Simulation summary

[DFT (PBE)] HfZnO3 in R3c: volume per atom = 11.9 Å^3/atom
[GFN1-xTB (tight binding)] 2H-SiGe, (0001) plane strained biaxially by -0.8%: E(ε) − E(0) = 1.568 meV per atom, ⟨σ_∥⟩ (tension positive) = -1.370 GPa
[DFT (PBE)] SnHfCa2O6 in Amm2: electron effective mass = 0.37 m_0
[DFT (PBE)] MoWZrC2 in R3m: DOS within ~0.2 eV of E_F = 0.670 states/eV per atom, orientationally averaged unscreened plasma frequency = 4.702 eV, ħω_p,ab = 4.775 eV, c-axis Drude plasma frequency = 4.552 eV, ⟨ρλ⟩ (orientational average) = 9.534 10⁻¹⁶ Ω m², resistivity–mean free path product in the basal plane = 9.112 10⁻¹⁶ Ω m²